Computed values

We ran r²SCAN molecular dynamics on the recoil ejection of Cu from the surface of clean Cu(100) (one trajectory, outermost Cu atom holding 8 Cu-Cu bonds to the surface given 8.799 eV at 50° from the outward surface normal, random unshadowed azimuth, cell area 1.01 nm², T = 0 K) (remark: may be off, as the trajectory didn't conserve energy well) and found that its magnetic moment within the Cu's atomic spheres (at 128.06 fs) is 0.00 μB and its magnetic moment within the Cu's atomic spheres (at 164.03 fs) is 0.26 μB.